According to r2SCAN+rVV10 with HSE06 band edges, Fm-3m Cu(100) on I4/mmm Ca4Bi2O(001) (remark: this method failed a lab check: a barrier's change between two metals on one substrate) has an n-type SBH of 0.431 eV and a p-type SBH of 0.492 eV.
At the r2SCAN+rVV10 with HSE06 band edges level, Pa-3 PdAs2(110) on F-43m BAs(110) (remark: this method failed a lab check: a barrier's change between two metals on one substrate) shows an n-type SBH of 1.58 eV and a p-type SBH of 0.173 eV.
At the r2SCAN+rVV10 with HSE06 band edges level, P63/mmc Pt2B(0001) on P63/mmc WS2(0001) (remark: this method failed a lab check: a barrier's change between two metals on one substrate) shows an n-type SBH of 0.788 eV and a p-type SBH of 0.716 eV.
According to r2SCAN+rVV10 with HSE06 band edges, delafossite PtCoO₂(011̄2)/antiferroelectric PbZrO₃(001) (remark: this method failed a lab check: a barrier's change between two metals on one substrate) has an n-type SBH of 1.62 eV and a p-type SBH of 1.91 eV.
At the r2SCAN+rVV10 with HSE06 band edges level, Pm-3m YMg(110) on Pnma CaZrO3(010) (remark: this method failed a lab check: a barrier's change between two metals on one substrate) shows an n-type SBH of 0.900 eV and a p-type SBH of 4.73 eV.
At the r2SCAN+rVV10 with HSE06 band edges level, cubic MgAg(110)/orthorhombic LaLuO₃(100) (remark: this method failed a lab check: a barrier's change between two metals on one substrate) shows an n-type SBH of 2.22 eV and a p-type SBH of 4.34 eV.
At the r2SCAN+rVV10 with HSE06 band edges level, monolayer MoSi2N4 on Mg(0001) (remark: this method failed a lab check: a barrier's change between two contacts, against spectra) shows an n-type SBH of 0.155 eV and a p-type SBH of 2.22 eV.
At the r2SCAN+rVV10 with HSE06 band edges level, β-Ta₂N(101̄0)/cubic Y₂Ti₂O₇(100) (remark: this method failed a lab check: a barrier's change between two metals on one substrate) shows an n-type SBH of 0.460 eV and a p-type SBH of 4.04 eV.